Q: What does B2GP-PLYP-D3(BJ)//ωB97X-D3(BJ) give for gaseous TeH(vinyl) (name: hydrido(vinyl)tellurium) (remark: not checked against measurements; the ion is at best metastable)?
A: The adiabatic EA is -0.31 eV and the E(neutral) − E(anion) at the anion's equilibrium geometry is 1.13 eV.

Task: estimate the rev-vdW-DF2 result for Mo((CH3)3CN)2(CH3NCH2)(N(CH3)2) adsorbed on Si-terminated Mo5Si3(110) (remark: this method missed its lab check).
Answer: E_form using solid Mo and CH4, NH3 and H2 gases as references 8.71 eV

Q: What does HSE06-D3(BJ)//r²SCAN+rVV10 give for the reaction C2H2(g) → C2H2* (addition to dangling bonds; one C atom bonds to each site) at an atom of a step's edge and the lower terrace's nearest (bare C and bare Si) on otherwise hydrogen-covered (0001) face of 4H-SiC with bilayer steps (in-plane supercell area 2.62 nm²) (remark: not checked against measurements)?
A: The reaction energy relative to the separated reactants is -5.22 eV.

Task: estimate the a mean-field microkinetic model on optB88-vdW//rev-vdW-DF2 (worse than guessing on published processes) result for thermal atomic layer deposition of RhSi from cyclopentadienylrhodium dicarbonyl and then SiH2Cl2 on the silicon-terminated RhSi(011) surface (MnP structure, b < a < c) (doses: 10 Pa for 2 s then 100 Pa for 10 s, with 5 s purges) (remark: this model missed its lab check; the model has no sink for the precursor's carbon, so any that stays limits growth; some by-products' volatility is assumed; no growth of RhSi, with solid SiC favoured; that may be false, as this functional puts deposition too far uphill; not yet steady).
Answer: net Rh growth per cycle at 200 °C 0.0078 atoms/nm² and net Si growth per cycle at 200 °C 0.0075 atoms/nm²

Task: estimate the DFT-PBEsol result for the Ta-terminated rock-salt TaN(111) / hcp Ru(0001) junction (listed from the bottom up, matched at 3:4 surface cells, strained by up to 0.2%, each crystal's close-packed rows turned from the last one's by 30°) (remark: the same calculation in r2SCAN missed its lab check; an idealized interface).
Answer: work of adhesion W_ad of the TaN (lower)/Ru (upper) interface 6.01 J/m^2

Q: What does HSE06//r²SCAN+rVV10 give for initially bare bixbyite-type In2O3(111) after O → 2 F exchange at 3.4 O sites per nm² (1.78 nm² slab cell) (remark: a rebuilt layer, which a real surface needn't reach)?
A: The E_HOMO of the slab (vs. vacuum level) is -7.83 eV and the E_CBM − E_vac of the slab is -5.40 eV.

Q: What does RPBE + a wind-force scattering model give for the jump of one matrix silicon atom into an adjacent vacant silicon site in ScSi (scandium monosilicide) (Cmcm) (jump vector (-1, 0, 0) in fractional coordinates, jump length 3.99 Å) (remark: the same calculation in r2SCAN missed its lab check; not relaxed in its magnetic state; its sign is often wrong in transition metals)?
A: The electromigration wind-force coefficient K, Z*_wind × ρ, with j parallel to the jump vector (negative = force in the direction of electron flow) is -217 μΩ·cm.

Q: What does PBEsol at r²SCAN's lattice give for Sn on Hf's site next to interstitial H in monoclinic HfO2 (P21/c) (charge -1, C1 symmetry, local vibrational mode: the 3rd highest of 3)?
A: The ν_harm is 923 cm-1.

Q: What does RPBE give for Heusler ScCu2In (Fm-3m) (remark: not checked against measurements)?
A: The Sharvin conductance per unit area through the (001) plane is 0.527 ×10¹⁵ S/m², the Sharvin conductance per unit area through the (110) plane is 0.534 ×10¹⁵ S/m², the Sharvin conductance per unit area through the (111) plane is 0.572 ×10¹⁵ S/m² and the direction-averaged specific Sharvin conductance is 0.546 ×10¹⁵ S/m².

Task: estimate the PBEsol on rescaled r²SCAN geometries result for interstitial C paired with Al substituting for Cu in Cu (copper) (Fm-3m) (108-site cell, d_pair = 1.98 Å, 4 host neighbors in common, CN(C–Cu) = 5) (remark: not checked against measurements; may not be converged with the k-mesh).
Answer: pair binding energy (positive when binding is favorable) -0.066 eV

Q: What does r²SCAN+rVV10 give for H2S adsorbed on the clean Co(0001) surface (adsorbed without dissociation, 1.19/nm²) (remark: this method missed its lab check; at best metastable, as a reacted form is lower in r2SCAN+rVV10)?
A: The ΔE_ads (negative means binding) is -0.90 eV.

Task: estimate the PBEsol ΔSCF on r²SCAN+rVV10 geometries result for a Ta atom (in C10H31N5Ta; bonded to 5 N, and to O of the surface) of reacted Ta(NMe2)5 (turned into C10H31N5Ta (with H from the slab, on O)) on (101)-oriented α-cristobalite SiO2 with a single-silanol surface concentration of 4.9 × 10¹⁴ cm⁻² (adsorbed at an areal density of 0.61/nm²) (remark: its lab check passed, but had no case like this; its calibration, in a metal, may not carry over; other products may be lower; less sure for a transition metal in a compound).
Answer: Ta 4f7/2 BE (vs. E_vac of the adsorbate-free surface, one-point calibration to experiment) 29.84 eV

Q: What does ωB97M-V//ωB97X-D3(BJ) give for the gas-phase dissociation InCl(NMe2)⁺ (in loosely held pieces) → In(NMe2) + Cl⁺ (remark: not checked against measurements)?
A: The reaction energy for dissociation at 0 K is 10.13 eV.

Task: estimate the r²SCAN+SOC result for Ni2HfGa (Fm-3m) (r2SCAN-optimized geometry).
Answer: resistivity–mean free path product, constant-λ approximation 10.7 ×10⁻¹⁶ Ω m²

Task: estimate the DFT-HSE06 result for Rh2B (Pnma) (r2SCAN structure, axes b < a < c).
Answer: Sharvin conductance per unit area through the (001) plane 0.434 ×10¹⁵ S/m², Sharvin conductance per unit area through the (100) plane 0.568 ×10¹⁵ S/m², Sharvin conductance per unit area through the (010) plane 0.638 ×10¹⁵ S/m², Sharvin conductance per unit area through the (110) plane 0.621 ×10¹⁵ S/m², Sharvin conductance per unit area through the (101) plane 0.553 ×10¹⁵ S/m² and Sharvin conductance per unit area through the (011) plane 0.606 ×10¹⁵ S/m²

Task: estimate the DFT-r2SCAN result for polar orthorhombic (Pca21) ZrO2 with Sc on 6.25% of the cation sites and compensating vacancies on 1.56% of the O sites (film orientation (001), biaxial strain 0%, one Zr30Sc2O63 SQS, switching path: uniform, via tetragonal) (remark: the same calculation in r2SCAN+rVV10 missed its lab check; real films switch at far lower fields).
Answer: forward-switching intrinsic E_c, from the steepest gradient of the energy–polarization path 8.5 MV/cm and intrinsic coercive field from max. dE/dP along the path, backward switching 7.6 MV/cm